Calculated properties

bare (1̄11) surface of monoclinic HfO₂, C atom (bonded to N and 3 C; one of 2 alike) of intact adsorbed SiH2(NHtBu)2, adsorption density 0.76 nm⁻²
functional: HSE06 ΔSCF on r²SCAN+rVV10 geometries
remark: its lab check passed, but had no case like this; at best metastable, as a reacted form is lower
C 1s binding energy (referenced to the vacuum level of the adsorbate-free surface, calibrated to one measured line): 291.29 eV

α-cristobalite SiO2(101) with 4.9 single silanols per nm², C atom (in C5H5MgO3; bonded to H, O and 2 C; one of 2 alike) of the adsorbed product of the step O-Mg(C5H5)* + O3 → O-Mg(C5H5O3)* (earlier: MgCp2 binds at O-H and loses Cp as CpH), coverage 0.61 per nm²
functional: HSE06 ΔSCF on r²SCAN+rVV10 geometries
remark: its lab check passed, but had no case like this; the product may have lower forms
C 1s binding energy (referenced to the vacuum level of the adsorbate-free surface, calibrated to one measured line): 291.49 eV

hydroxylated α-Al₂O₃(0001) surface with 15.3 bridging OH groups per nm², C atom (bonded to H and 2 C; one of 3 alike) of intact adsorbed In(acac)3, adsorption density 0.73 nm⁻²
functional: r²SCAN ΔSCF on r²SCAN+rVV10 geometries
remark: its lab check passed, but had no case like this
C 1s binding energy (referenced to the vacuum level of the adsorbate-free surface, calibrated to one measured line): 288.65 eV

hydroxylated anatase TiO₂(001) surface (4.7 terminal OH/nm²), C atom (bonded to 2 H and 2 C; one of 2 alike) of intact adsorbed butanal, adsorption density 0.78 nm⁻²
functional: HSE06 ΔSCF on r²SCAN+rVV10 geometries
remark: the real surface's full reconstruction is left out; at best metastable, as a reacted form is lower; a bond of the surface opens
C 1s binding energy (referenced to the vacuum level of the adsorbate-free surface, calibrated to one measured line): 290.68 eV

bare Co(0001) surface, C atom (in C2H6Ga; bonded to 3 H and Ga; one of 2 alike) of the adsorbed product of the step GaMe3 → GaMe2* + Me*, adsorption density 1.19 nm⁻²
functional: r²SCAN ΔSCF on r²SCAN+rVV10 geometries
remark: its lab check passed, but had no case like this; the product may have lower forms
C 1s BE (vs. E_F, one-point calibration to experiment): 283.17 eV

Si(100)-(2×1) with every dimer capped by one NH₂ and one H, the NH₂ groups aligned on one side of the row, C atom (in CO2; bonded to 2 O, and to Si of the surface) of reacted CO2 (inserted into a surface Si-Si bond), adsorption density 0.85 nm⁻²
functional: r²SCAN ΔSCF on r²SCAN+rVV10 geometries
remark: other products may be lower; less sure, as electrons probably drifted into a level that the hole pulls down
C 1s binding energy (referenced to the vacuum level of the adsorbate-free surface, calibrated to one measured line): 291.55 eV

β-Si3N4(0001) with 6.0 NH2 and 6.0 NH per nm², C atom (in a molecule with no bond to the surface; bonded to 3 H and N; one of 4 alike) of intact adsorbed Mo(NtBu)2(NMe2)2, coverage 0.67 per nm²
functional: HSE06 ΔSCF on r²SCAN+rVV10 geometries
remark: its lab check passed, but had no case like this
C 1s binding energy (referenced to the vacuum level of the adsorbate-free surface, calibrated to one measured line): 289.90 eV

bare Ir(111) surface, C atom (in C5H7CuO2; bonded to O and 2 C; one of 2 alike) of the adsorbed product of the step Cu(acac)2 → Cu(acac)* + acac*, adsorption density 0.98 nm⁻²
functional: PBEsol ΔSCF on r²SCAN+rVV10 geometries
remark: its lab check passed, but had no case like this; the product may have lower forms; a charge-transfer final state, so the main line may lie higher
C 1s BE (vs. E_F, one-point calibration to experiment): 286.01 eV

bare GaN (101̄0) substrate, C atom (in CH3; bonded to 3 H, and to Ga of the surface) of reacted AlMe2(OiPr) (split into C4H10AlO (on Ga and N) and CH3 (on Ga)), adsorption density 1.01 nm⁻²
functional: PBEsol ΔSCF on r²SCAN+rVV10 geometries
remark: its lab check passed, but had no case like this; other products may be lower
C 1s binding energy (referenced to the vacuum level of the adsorbate-free surface, calibrated to one measured line): 288.39 eV

bare W(110) surface, C atom (in C3NiO3; bonded to O and Ni) of the adsorbed product of the step Ni(CO)4 → Ni(CO)3* + CO*, adsorption density 0.88 nm⁻²
functional: r²SCAN ΔSCF on r²SCAN+rVV10 geometries
remark: its lab check passed, but had no case like this; the product may have lower forms
C 1s BE (vs. E_F, one-point calibration to experiment): 285.97 eV

bare Cu(111) surface, C atom (in C8H13Pt; bonded to 3 C and Pt) of the adsorbed product of the step Pt(MeCp)Me3 → Pt(MeCp)Me2* + Me*, adsorption density 1.14 nm⁻²
functional: RPBE ΔSCF on r²SCAN+rVV10 geometries
remark: its lab check passed, but had no case like this; the product may have lower forms
C 1s BE (vs. E_F, one-point calibration to experiment): 284.96 eV